Computed values

PBEsol predicts that SrCaCu2 intermetallic (space group Fm-3m) has a ρ(300 K) of 17.7 uOhm cm.
r2SCAN gives Pt3In intermetallic (space group Cmmm) a ρ(300 K) of 12.7 uOhm cm.
PBEsol predicts that the titanium gallium tantalum carbide TiGaTa2C4 (space group P2/m) has a ρ(300 K) of 24.6 uOhm cm.
r2SCAN gives Mo2WAl (space group Fm-3m) a ρ(300 K) of 19.5 uOhm cm.